At the r²SCAN level, amorphous In80Al11Sn9 oxide (remark: a learned potential made the glass) shows a static dielectric constant of 14.6.